Calculated properties

At the HSE level, InBiNa₂Se₄ (P2/m) shows a formation energy per atom of -0.84 eV per atom.

According to MACE-MPA-0 (machine-learned potential), PbHf₄Ge (I422) has a formation energy per atom of -0.23 eV per atom.

At the GGA-PBEsol level, La2Au3Ag (Pmm2) shows a formation energy per atom of -0.66 eV per atom.

At the r²SCAN level, InAgSn (P4/nmm) shows a formation energy per atom of 0.10 eV per atom.

According to LDA, Ag2CdGeTe4 (I-42m) has a formation energy per atom of 0.02 eV per atom.

According to GGA-PBEsol, Bi₂Ga₄AsSb (P3m1) has a formation energy per atom of -0.02 eV per atom.

At the SevenNet-l3i5 (machine-learned potential) level, SrTeF₆ (C2/m) (remark: doubtful) shows a formation energy per atom of -2.81 eV per atom.

According to rMS-RPBEl, Sc3As2Bi (P-3m1) (remark: doubtful: it includes the strain energy of another functional's geometry) has a formation energy per atom of -1.16 eV per atom.

At the SevenNet-l3i5 (machine-learned potential) level, MgZnSe2 (R3m) shows a formation energy per atom of -0.97 eV per atom.

According to GGA-PBEsol, Nb2InC MAX phase (P63/mmc) has a formation energy per atom of -0.52 eV per atom.

At the PET-OMAD-S (machine-learned potential) level, Rb₄CsCl₅ (Immm) shows a formation energy per atom of -1.98 eV per atom.

At the rMS-RPBEl level, ZnCd₂MgS₄ (Pm) (remark: doubtful: it includes the strain energy of another functional's geometry) shows a formation energy per atom of -0.80 eV per atom.

According to r²SCAN, cubic antiperovskite PbSr₃O has a formation energy per atom of -1.67 eV per atom.

According to HSE, CdCu₂GeSe₂Te₂ (Fmm2) (remark: doubtful: it includes the strain energy of another functional's geometry) has a formation energy per atom of -0.37 eV per atom.

At the GGA-PBEsol level, YScCu4 (C2/m) shows a formation energy per atom of -0.19 eV per atom.

At the r²SCAN level, Ga₇P₅As₂ (R3m) shows a formation energy per atom of -0.50 eV per atom.